At the an independent-particle absorption spectrum (r²SCAN+rVV10, shifted to G0W0's gap) level, orthorhombic KSr3SnSb (Pmc21, no. 26) (gap: G0W0, wavelength: 1064, thickness: 500) shows a calculated height of the onset of absorption above the band gap of 0.08 eV, a refractive index at 1064 nm of 3.69 and a birefringence at 1064 nm of 0.430.